compound	symmetry	system	theory	remark	result
CsHSe	R3m	(11-20) surface, 14.0 Å film	DFT-LDA	-	calculated bandgap energy 2.52 eV
Hf1 In3 Sc2	P4/mmm, No. 123	-	r2SCAN+rVV10	-	density of electronic states g(E) within roughly 0.2 eV on either side of the Fermi level 0.861 states/eV per atom
Nb3WV2C6	Pm	neutral V vacancy (site 1 of 2), 24-atom cell	GGA-PBEsol	-	density of electronic states g(E) within roughly 0.4 eV on either side of the Fermi level 0.379 states/eV per atom
D019 Ti₃Al	-	W at the Ti position, on 1 of 18 sublattice sites	r²SCAN	-	length of lattice vector a 5.757 Å; cell length c 4.620 Å; average distance from the impurity site to the 12 nearest atoms 2.842 Å; lattice volume change on a per-atom basis -0.662 %
Mo4S5Se2Te	Pm	sheet, 1 layer	rVV10	-	effective mass of electrons 0.58 mₑ
Ir1 La2 Mg4 Rh1(010) surface	Amm2, No. 38	film thickness 6.2 Å	GGA-PBEsol	-	vacuum work function 3.33 eV
Ba5 Li1 Nb4 O15	R3̄m, No. 166	F at the O position (site 1 of 3), on 1 of 15 sublattice sites	r²SCAN	-	length of lattice vector a 5.820 Å; cell length c 35.89 Å; average distance from the impurity site to the 2 nearest atoms 2.229 Å; lattice volume change on a per-atom basis 1.225 %
Ba1 Ge4 Pd4(001) surface	I4/m, No. 87	film thickness 9.5 Å	GGA-PBEsol	-	surface energy γ 0.80 J m⁻²
low-temperature orthorhombic La₂CuO₄	-	Cd at the La position, on 1 of 8 sublattice sites	GGA-PBEsol	-	substitution energy E_sub 6.41 eV
Ag5 Pt3	R3̄m, No. 166	neutral missing Ag atom (site 3 of 3), supercell of 32 atoms, under platinum-rich conditions	vdW-DF2	doubtful: it includes the strain energy of another functional's geometry	defect formation enthalpy ΔHf -0.50 eV
Co1 Ge1 Ir1 Ti1	I4̄m2, No. 119	neutral Ge on the Co site, 32-atom supercell, referenced to the pure elements	PET-OMat-S (machine-learned potential)	-	defect formation enthalpy ΔHf 1.91 eV
Ba3SrSn2O8	Amm2	-	HSE12	doubtful: it includes the strain energy of another functional's geometry	energy of mixing ΔE_mix (reference states: Ba₂SnO₄ and Sr₂SnO₄, both in space group I4/mmm) 7.946 meV/atom
Au1 Pt3 Si4 Sr2	P4̄m2, No. 115	Hg at the Au position, on 1 of 4 sublattice sites	GGA-PBEsol	-	density of electronic states g(E) within roughly 0.4 eV on either side of the Fermi level 0.413 states/eV per atom
Mn3 Sn1	P6₃/mmc, No. 194	Lu at the Sn position, on 1 of 6 sublattice sites	GGA-PBEsol	-	density of electronic states g(E) within roughly 0.4 eV on either side of the Fermi level 1.191 states/eV per atom; spin polarization near the Fermi level 30.72 %; cell spin magnetic moment 30.18 μB; highest spin magnetic moment among all atomic sites 1.832 μB
Ca1 Se1 Sr5 Te5	Cm, No. 8	-	r²SCAN	-	directional harmonic mean hole mass ⟨1/mh*⟩⁻¹ 0.392 mₑ; energy of mixing ΔE_mix (reference states: Sr₆SeTe₅ and Ca₆SeTe₅, both in space group C2/m) 6.765 meV/atom
Au2 Co1 In2	P3m1, No. 156	Ga at the Au position (11-fold site), on 1 of 12 sublattice sites	HSEsol	-	density of electronic states g(E) within roughly 0.4 eV on either side of the Fermi level 0.246 states/eV per atom; highest spin magnetic moment among all atomic sites 2.007 μB
O5 P1 W1	C2/c, No. 15	Sb at the P position, on 1 of 4 sublattice sites	r²SCAN	-	average distance from the impurity site to the 4 nearest atoms 2.089 Å; lattice volume change on a per-atom basis -2.091 %
Al1 C2 Hf1 Ta2	P6₃/mmc, No. 194	Ti at the Hf position, Ti doping level: 12.5%	r²SCAN	-	length of lattice vector a 3.139 Å; cell length c 19.15 Å; average distance from the impurity site to the 6 nearest atoms 2.250 Å; lattice volume change on a per-atom basis -0.665 %
Zn2SiGeP4	I-4	neutral Zn vacancy (site 2 of 2), 40-atom cell	HSE	-	calculated maximum gap around the Fermi energy 1.596 eV; calculated HOMO-LUMO energy gap ΔEHL 0.000 eV
Ac2 Br2 Si1	-	neutral missing Ac atom in a sheet, 35-atom supercell, referenced to the pure elements	r²SCAN	-	defect formation enthalpy ΔHf 5.45 eV
As4 Ga7 P3	R3m, No. 160	neutral missing As atom (site 2 of 4), supercell of 42 atoms	HLE16	-	highest spin magnetic moment among all atomic sites 0.185 μB
Ga2S3	Cmc21	sheet, 1 layer	rVV10	-	VBM depth below vacuum 6.70 eV
Cu1 Mg1 Se4 Zn2(100) surface	I4̄2m, No. 121	film thickness 8.4 Å	GGA-PBEsol	-	density of electronic states g(E) within roughly 0.2 eV on either side of the Fermi level 0.168 states/eV per atom
Co3 Rh1 Ru3(112̄0) surface	R3m, No. 160	film thickness 3.9 Å	vdW-DF2	-	vacuum work function 4.38 eV
Au1 Bi2 F12	P1̄, No. 2	-	rVV10	-	average volume per atom 14.5 Å³ per atom
Ta2TiCr3P3	Amm2	-	PET-OMat-S (machine-learned potential)	-	E_form -0.80 eV per atom
Nb1 W8	I4/mmm, No. 139	-	GGA-PBEsol	-	C33 529.6 GPa; C44 136.3 GPa; ν (Hill average) 0.293; aggregate compressional wave velocity VP 5.257 km s⁻¹; vt (polycrystal) 2.844 km s⁻¹; θD from elastic constants 376.1 K
Fe4 Mn1 W1	F4̄3m, No. 216	neutral missing W atom, supercell of 24 atoms	r²SCAN	-	average outward displacement of the defect's nearest neighbors 0.018 Å; maximum host-atom displacement 0.045 Å
YAgSn2Se4	P2/m	neutral Y vacancy, 32-atom cell	GGA-PBEsol	-	calculated maximum gap around the Fermi energy 0.379 eV; calculated HOMO-LUMO energy gap ΔEHL 0.000 eV
Ba2 Cu1 Ni1	R3m, No. 160	neutral missing Cu atom, supercell of 28 atoms	HSE	-	density of electronic states g(E) within roughly 0.4 eV on either side of the Fermi level 0.628 states/eV per atom
C3 Si4 Sn3	Cm, No. 8	neutral missing Sn atom (site 1 of 3), 30-atom supercell, referenced to the pure elements	GGA-PBEsol	doubtful: a label or description may not fit the structure that was computed	defect formation enthalpy ΔHf -1.55 eV
Hf2 Mg1 Pd9	P4/mmm, No. 123	neutral missing Pd atom (site 3 of 4), supercell of 24 atoms	GGA-PBEsol	-	density of electronic states g(E) within roughly 0.4 eV on either side of the Fermi level 0.511 states/eV per atom